| compound | space group | case | method | remark | result |
|---|---|---|---|---|---|
| HfCuSn | P31m | Au substituting for Cu, 1 in 9 | HSE06 | - | near-Fermi-level density of states (DOS, window half-width ≈ 0.4 eV) 0.346 states/eV per atom |
| SrZn2As2 | I4/mmm | - | HSE06 | - | lattice parameter along the a axis 4.052 Å; lattice constant c 13.41 Å; ρ 5.554 g/cm^3; mean NN distance 2.729 Å; shortest interatomic distance d_min 2.569 Å |
| Mg2Cd3STe4 | R3m | - | PET-MAD-S 1.6 (machine-learned potential) | - | K_0 40 GPa |
| Ga4SiGeSe2 | I-4 | - | PBEsol | - | harmonic average of the effective mass of holes over crystal directions 0.113 m₀; isotropic shear modulus μ (Hill approximation) 32.37 GPa; Young's modulus (Voigt–Reuss–Hill average) 82.54 GPa; highest Γ-point phonon frequency of the simulation cell 390.2 cm^-1; ΔH_mix relative to Ga2GeSe (I-42d) and Ga2SiSe (I-42d) 0.328 meV/atom; ν_VRH 0.275 |
| HfTa5C6 | P4/mmm | - | r²SCAN | - | lattice parameter along the a axis 3.175 Å; lattice constant c 13.46 Å |
| MgAuSb(110) surface | F-43m | 13.7-Å-thick slab | r²SCAN | - | near-Fermi-level density of states (DOS, window half-width ≈ 0.2 eV) 0.159 states/eV per atom |
| Rh5Co7 | P3m1 | Ag(Rh) center (site 4 of 5), doped with 20% silver | HISS | doubtful: the run may have ended in a false, metastable or unconverged electronic or spin state | near-Fermi-level density of states (DOS, window half-width ≈ 0.4 eV) 0.381 states/eV per atom; spin polarization near E_F -32.13 %; total spin magnetic moment of the cell 18.36 μB |
| Y5RuAg4 | P4/mmm | - | PBEsol | - | K_0 83 GPa |
| Ti2Ag3(100) surface | P4/nmm | 6.7-Å-thick slab | r²SCAN | - | work function Φ 3.8 eV |
| Ca4TiN4 | P-1 | - | HSE06 | - | theoretical widest DOS gap near the Fermi level E_F 2.489 eV; theoretical HOMO-LUMO gap 2.489 eV |
| beta-ditantalum nitride | - | Cd(Ta) center, substituted fraction x = 1/18 | HSE06 | doubtful: it includes the strain energy of another functional's geometry | substitutional energy 3.6 eV |
| CaCuW2O8 | P-1 | neutral Cu(W) center, 36-atom simulation cell | HSEsol | doubtful | theoretical widest DOS gap near the Fermi level E_F 1.805 eV |